Calculations on a substitutional Ti impurity at the Ca site in intermetallic Ca2PtNi3 (R-3m) (1 in 8) with MS-B86bl (remark: doubtful: it includes the strain energy of another functional's geometry) yield a substitution energy of 0.1 eV.